DFT results

SCAN gives rhombohedral Pb5Bi (R32, #155) a density of states within about 0.2 eV of the Fermi energy of 0.473 states/eV per atom. r2SCAN gives rocksalt lanthanum monotelluride (Fm-3m, #225) a density of states within about 0.2 eV of the Fermi energy of 0.671 states/eV per atom and a mean Fermi speed of 6.755 10⁵ m/s. r2SCAN gives Pt2Ge (P63/mmc) (at 20 GPa) a density of states within about 0.2 eV of the Fermi energy of 0.531 states/eV per atom. RPBE gives cubic tungsten triselenide (Pm-3m, #221) a density of states within about 0.2 eV of the Fermi energy of 0.771 states/eV per atom, a mean Fermi speed of 5.206 10⁵ m/s, an arithmetic mean of the Voigt and Reuss shear moduli of 30.22 GPa, a VRH-averaged elastic modulus E of 79.27 GPa, a single-crystal elastic constant C11 of 151.5 GPa and a single-crystal elastic constant C12 of 29.42 GPa. LDA gives hexagonal SnHgSe2 (P-6m2, #187) (remark: doubtful) a density of states within about 0.2 eV of the Fermi energy of 0.065 states/eV per atom. PBEsol predicts that Cu6AlGa (Pmm2) (at 5 GPa) has a density of states within about 0.2 eV of the Fermi energy of 0.304 states/eV per atom. vdW-DF-C09 gives tetragonal AgGaSeTe (P4/mmm, #123) a density of states within about 0.2 eV of the Fermi energy of 0.441 states/eV per atom and a mean Fermi speed of 7.877 10⁵ m/s. LDA predicts that trigonal ordered W0.25Mo0.75N (P-3m1, #164) has a density of states within about 0.2 eV of the Fermi energy of 0.432 states/eV per atom.